First-principles data

| compound | symmetry | system | functional | remark | result | experiment |
|---|---|---|---|---|---|---|
| rhombohedral TaMnB₄ | R3m | - | MACE-MPA-0 (machine-learned potential) | - | shear modulus (Hill average) 187.3 GPa; Young's modulus (Hill average) 456.5 GPa; elastic constant C11 517.6 GPa; elastic constant C12 145.4 GPa; elastic constant C13 148.9 GPa; elastic constant C33 514.0 GPa | - |
| monoclinic SnGa₄Se₇ | Pc | +1% uniaxial strain along [001], other dimensions held | r²SCAN | doubtful | hole mass (harmonic mean over directions) 1.563 m_e | - |
| orthorhombic WO₃ | Cmcm | +2.4% biaxial strain in the (010) plane, other dimensions held | PET-OMAD-S (machine-learned potential) | - | energy relative to the unstrained cell 20.10 meV/atom; mean in-plane stress, positive in tension 9.128 GPa | - |
| monoclinic HfPd₂NiSi₄ | Pm | - | PET-OMat-S (machine-learned potential) | - | shear modulus (Hill average) 42.00 GPa; Young's modulus (Hill average) 114.2 GPa; Poisson's ratio (Hill average) 0.359; longitudinal speed of sound in a polycrystal 4.976 km/s; transverse speed of sound in a polycrystal 2.335 km/s; elastic Debye temperature 316.2 K | - |
| rhombohedral TlAlNP | R3m | - | LDA | - | formation energy -0.31 eV per atom | - |
| rhombohedral ordered InSe₀.₅S₀.₅ | R3m | +0.75% biaxial strain in the (0001) plane | PBE+D3(BJ) | - | lattice constant a 3.989 Å; lattice constant c 24.38 Å; density 5.051 g/cm³; mean distance to the nearest neighbour 2.605 Å; shortest distance from In to its first shell of neighbours 2.562 Å; longest distance from In to its first shell of neighbours 2.796 Å | - |
| orthorhombic B₄P₂AsSb | Pmm2 | - | MACE-MPA-0 (machine-learned potential) | - | shear modulus (Hill average) 66.12 GPa; Young's modulus (Hill average) 174.0 GPa; Poisson's ratio (Hill average) 0.316; Vickers hardness (empirical estimate) 9.984 GPa; longitudinal speed of sound in a polycrystal 7.354 km/s; transverse speed of sound in a polycrystal 3.814 km/s | - |
| ErS | F-43m | - | PBE | - | formation energy -1.77 eV per atom | - |
| trigonal In₅GaTe₂Se₄ | P3m1 | +1% uniaxial strain along [11-20] | PBE+D3(BJ) | - | lattice constant a 4.096 Å; lattice constant c 24.95 Å; density 5.532 g/cm³; mean distance to the nearest neighbour 2.696 Å; shortest distance from Te to its first shell of neighbours 2.814 Å; longest distance from Te to its first shell of neighbours 2.818 Å | - |
| rock salt LiBr | - | - | GW (G0W0@PBE) | - | theoretical smallest direct gap 7.266 eV | band gap = 7.6 eV (NaCl structure) |
| Ba3Sn2O7 | I4/mmm | - | rigid-ion Morse (force field) | without LO-TO splitting | highest zone-center phonon frequency 674 cm⁻¹ | - |
| In4Ga2P3Sb3 | Cm | - | LAK | - | volume 29.5 Å³ per atom | - |
| MnFeF₄ | - | ultrathin sheet | PBEsol | - | net magnetic moment 1.50 μB per atom | - |
| scheelite HfGeO₄ | - | +0.75% uniaxial strain along [110] | r²SCAN | - | energy relative to the unstrained cell 0.547 meV/atom; uniaxial stress, positive in tension 2.274 GPa | - |
| monoclinic ordered Ba₂ZnAs₀.₅P₀.₅Bi | Cm | +3% biaxial strain in the (001) plane | PBE | - | theoretical smallest direct gap 0.388 eV | - |
| MgCdZn2S4 | P3m1 | +1.5% biaxial strain in the (0001) plane | CHGNet 0.3.0 (machine-learned potential) | - | volume 22.7 Å³ per atom | - |
| monoclinic Li₃Mn₆O₁₃ | C2/m | - | r²SCAN | - | largest spin moment on one atom 3.130 μB | - |
| Al5PAs4 | R3m | - | PBE | - | volume 23.0 Å³ per atom | - |
| rock salt MgS | - | +1.8% shear strain between [001] and [110] | B3LYP | - | theoretical band gap 4.10 eV | - |
| hexagonal ordered In₀.₅Ga₀.₅S | P-6m2 | - | LDA | - | lowest optical phonon at the zone centre (negative if imaginary) 22.56 cm⁻¹ | - |
| trigonal HfTi₂CN₂ | P-3m1 | - | PET-OMat-S (machine-learned potential) | - | lowest optical phonon at the zone centre (negative if imaginary) 123.3 cm⁻¹ | - |
| rhombohedral ordered Mg₀.₅Cd₀.₅S | R3m | +2% biaxial strain in the (0001) plane | PET-OMat-S (machine-learned potential) | - | lowest optical phonon at the zone centre (negative if imaginary) 63.56 cm⁻¹ | - |
| hexagonal Ag₂CuIn | P-6m2 | at 4 GPa | r²SCAN | - | volume 16.8 Å³ per atom | - |
| orthorhombic ordered Si₀.₅Ge₀.₅ | Pnma | +3% uniaxial strain along [010] | AM05 | - | theoretical band gap 0.00 eV | Si0.5Ge0.5 (alloy, amorphous): optical gap = 1.43 eV (film, hydrogenated a-Si,Ge:H, about 50 at.% Ge, magnetron sputtered, Tauc plot) |